V3Mo2Pd (P4/mmm) by DFT-PBEsol -> formation energy -0.1 eV per atom
Pt3In2S2 (R-3m), using the Rh3In2S2 cell parameters by DFT-PBEsol -> density of states within about 0.2 eV of the Fermi level 0.413 states/eV per atom